DFT results

crystal & symmetry & case & functional & remark & result \\
\hline
tetragonal CrNi₇ & P4/mmm & molybdenum replacing chromium, substituted fraction x = 1/4 & GGA-PBEsol & doubtful & DOS within ~0.4 eV of EF 1.582 states/eV per atom; spin polarization P close to the Fermi level -9.94 %; net magnetic moment of the simulation cell (spin only) 1.046 Bohr magnetons; maximum site-projected spin moment 1.157 Bohr magnetons \\
orthorhombic HfZr₂O & Pnna & neutral vacancy on the hafnium sublattice, 32-atom supercell & r2SCAN+D3(BJ) & - & DOS within ~0.4 eV of EF 0.557 states/eV per atom \\
monoclinic CoCu₂Al₈ & C2/m & - & r²SCAN & - & DOS within ~0.4 eV of EF 0.291 states/eV per atom \\
cubic MgYCu₄ & F-43m & neutral vacancy on the yttrium sublattice, 24-atom supercell & HSE & - & DOS within ~0.4 eV of EF 0.416 states/eV per atom \\
D03 Mg₃Y & - & neutral vacancy on the yttrium sublattice, 32-atom supercell & HSE & - & DOS within ~0.4 eV of EF 0.392 states/eV per atom \\
trigonal TiMo₂RuN₄ & P-3m1 & - & r²SCAN & - & DOS within ~0.4 eV of EF 0.606 states/eV per atom \\
trigonal ZrNb₂Si₂C₅ & P3m1 & arsenic replacing carbon (next to 4 Nb), substituted fraction x = 1/20 & r²SCAN & - & DOS within ~0.4 eV of EF 0.238 states/eV per atom \\
orthorhombic SrCu₂O₃ & Cmmm & calcium replacing copper, substituted fraction x = 1/12 & r2SCAN+rVV10 & - & DOS within ~0.4 eV of EF 0.301 states/eV per atom \\
hexagonal Ta₃AlB₈ & P6/mmm & titanium replacing tantalum (site 1 of 2), substituted fraction x = 1/12 & HSE12s & - & DOS within ~0.4 eV of EF 0.218 states/eV per atom \\
monoclinic LaPdAl₁₁ & C2/m & nickel replacing palladium, substituted fraction x = 1/4 & GGA-PBEsol & - & DOS within ~0.4 eV of EF 0.443 states/eV per atom \\
monoclinic PdAu₄In & C2/m & neutral vacancy on the indium sublattice, 36-atom supercell & HSE & - & DOS within ~0.4 eV of EF 0.259 states/eV per atom \\
tetragonal CaLa₉Y₂ & P4/mmm & neutral native yttrium interstitial, 24-atom supercell & MVS & - & DOS within ~0.4 eV of EF 1.201 states/eV per atom \\
trigonal HfTa₃Nb₂N₆ & P3m1 & neutral native nitrogen interstitial, 48-atom supercell & GGA-PBEsol & - & DOS within ~0.4 eV of EF 0.228 states/eV per atom \\
TaNb & Fd-3m & Ti substituting for Nb, 1 in 16 & SOGGA & - & DOS within ~0.4 eV of EF 1.377 states/eV per atom \\
Sc4InBiO & P21/m & Sb substituting for Sc (site 1 of 3), 1 in 16 & r²SCAN & - & DOS within ~0.4 eV of EF 0.729 states/eV per atom \\
tetragonal Y₄AgIn & P4/mmm & platinum replacing silver, substituted fraction x = 1/4 & GGA-PBEsol & - & DOS within ~0.4 eV of EF 1.193 states/eV per atom \\
MoPt2-type WPt₂ & - & indium replacing platinum, 10% In doping & r²SCAN & - & DOS within ~0.4 eV of EF 0.527 states/eV per atom \\
Ta5Nb3N8 & Amm2 & - & HSE12s & - & DOS within ~0.4 eV of EF 0.127 states/eV per atom; excess enthalpy over a mechanical mixture of P63/mmc NbN and P63/mmc TaN -5.488 meV per atom \\
trigonal AgAl & P3m1 & zinc replacing aluminum (site 1 of 3), 8.33% Zn doping & mBEEF & - & DOS within ~0.4 eV of EF 0.296 states/eV per atom \\
Sc3Hf3MnBi2 & P-62m & neutral Bi vacancy, 27-atom cell & mBEEF & - & DOS within ~0.4 eV of EF 0.853 states/eV per atom; spin polarization P close to the Fermi level 18.47 %; net magnetic moment of the simulation cell (spin only) 7.527 Bohr magnetons; maximum site-projected spin moment 2.386 Bohr magnetons \\
SrMg2Y & P4/mmm & - & GGA-PBEsol & - & DOS within ~0.4 eV of EF 0.964 states/eV per atom \\
ZrVSe4 & P21 & - & OFR2 & - & DOS within ~0.4 eV of EF 0.329 states/eV per atom; spin polarization P close to the Fermi level 63.46 %; maximum site-projected spin moment 1.305 Bohr magnetons \\
Cu3FeS4 & I-42m & Ga substituting for Fe, 1 in 4 & r²SCAN & - & DOS within ~0.4 eV of EF 0.578 states/eV per atom; spin polarization P close to the Fermi level 31.45 %; net magnetic moment of the simulation cell (spin only) 7.514 Bohr magnetons; maximum site-projected spin moment 3.329 Bohr magnetons \\
rhombohedral Au₄AgZn₂Al & R-3m & - & vdW-DF3-opt2 & - & DOS within ~0.4 eV of EF 0.270 states/eV per atom \\
tetragonal PdCr₂Te₄ & I4₁/amd & - & rev-vdW-DF2 & - & DOS within ~0.4 eV of EF 0.532 states/eV per atom; spin polarization P close to the Fermi level 20.22 %; maximum site-projected spin moment 2.860 Bohr magnetons \\
hexagonal Pt₂B & P6₃/mmc & lead replacing platinum, substituted fraction x = 1/16 & HLE17 & - & DOS within ~0.4 eV of EF 0.319 states/eV per atom \\
rhombohedral MgTi₂C & R3m & nitrogen replacing carbon, substituted fraction x = 1/7 & GGA-PBEsol & - & DOS within ~0.4 eV of EF 0.719 states/eV per atom \\
monoclinic HfTiSe₃Te & P2₁/m & neutral tellurium-on-hafnium antisite, 24-atom supercell & r2SCAN+D3(BJ) & - & DOS within ~0.4 eV of EF 0.313 states/eV per atom \\
orthorhombic Ba₂Pd₄SbBi₃ & C222 & silicon replacing bismuth (4-fold site), substituted fraction x = 1/9 & r2SCAN+SOC & - & DOS within ~0.4 eV of EF 0.500 states/eV per atom \\
rhombohedral Ti₅W₃C₄ & R3m & hafnium replacing tungsten (site 3 of 3), substituted fraction x = 1/12 & r2SCAN+D3(BJ)-ATM & doubtful: the average over energy may be far from the value at the Fermi level itself, and can even change the other way & DOS within ~0.4 eV of EF 0.632 states/eV per atom \\
cubic BaSrSnBiO₆ & F-43m & - & GGA-PBEsol & - & DOS within ~0.4 eV of EF 0.105 states/eV per atom; highest zone-center phonon frequency of the computed cell 672.4 1/cm \\
tetragonal ScPdAg & I4mm & - & BEEF-vdW & - & DOS within ~0.4 eV of EF 0.550 states/eV per atom \\